DFT results

Q: What does ωB97M-V/SMD//B3LYP-D4 give for the aqueous cleavage of the Si-O bond of Si(OSi(OH)3)F2-OSi(OH)3 (a cluster model of SiO2) by acid hydrolysis with H3O⁺ (3 further explicit waters, etchant at 1 mol/L, associative path) (remark: this method missed its lab check; probably too high, as the hydronium must stay beside the bond)?
A: The electronic energy of the third intermediate relative to the separated reactants (adduct) is -10.0 kJ/mol, the electronic energy of the fourth transition state relative to the separated reactants (Si-O breaks) is -7.5 kJ/mol and the electronic energy of the product complex relative to the separated reactants is -28.4 kJ/mol.